Calculated properties

| Compound | Space group | Case | Functional | Remark | E$_{surf}$ [J/m^2] |
|---|---|---|---|---|---|
| tetragonal SrCo$_{2}$PAs(100) surface | I4mm | d$_{slab}$ = 5.7 Å | HSE06 | doubtful: it includes the strain energy of another functional's geometry | 1.13 |
| ZnTiO3 | Cmc21 | (010) surface, 13.7 Å film | MACE-MPA-0 (machine-learned potential) | - | 0.44 |
| tetragonal AgZn$_{2}$AlSe$_{4}$(100) surface | I-42m | d$_{slab}$ = 8.6 Å | PBEsol | - | 0.66 |
| tetragonal HfZr$_{4}$C$_{5}$(110) surface | I4/mmm | d$_{slab}$ = 4.7 Å | PBEsol | - | 1.92 |
| tetragonal Ag$_{8}$Sb(110) surface | I4/mmm | d$_{slab}$ = 12.3 Å | HSE06 | doubtful: it includes the strain energy of another functional's geometry | 0.93 |
| SrNbO3 | R-3c | (11-20) surface, 11.4 Å film | r2SCAN | - | 1.45 |
| rhombohedral Ca$_{2}$NBr(11-20) surface | R-3m | d$_{slab}$ = 7.3 Å | PBEsol | - | 0.85 |
| orthorhombic Zr$_{5}$In$_{3}$(110) surface | Fmmm | d$_{slab}$ = 5.1 Å | r2SCAN | - | 1.39 |